DFT results

formula & space group & system & method & result \\
\hline
rhombohedral Sn$_{2}$SSe & No. 166 & -3% biaxial strain in the (10-10) plane & PBE & strain component in the direction normal to (10-10) 2.856 % \\
orthorhombic Ti$_{2}$Ni$_{2}$GeSi & No. 31 & - & LDA & formation energy per atom -0.85 eV atom⁻¹ \\
monoclinic Ba$_{3}$Al$_{2}$TiO$_{8}$ & No. 8 & - & HSE06 & theoretical band gap E$_{g}$ 3.89 eV \\
Rb2AuInI6 & Fm-3m & - & PBE & average volume per atom 42.3 Å³/atom \\